[HSE] HfRhCuZn intermetallic [F-43m], (1 1 0) surface plane, film 6.6 angstroms in thickness: calculated bandgap energy = 0.00 eV
[LDA] Ru2ZnAl3 intermetallic [P4/mmm]: calculated bandgap energy = 0.00 eV
[HSE03] PtGeTe [Pca21], (1 0 0) surface plane, film 12.5 angstroms in thickness: calculated bandgap energy = 0.00 eV
[HSE] aluminum carbide Al2C [P-3m1], (11-20) surface plane, film 7.7 angstroms in thickness: calculated bandgap energy = 0.00 eV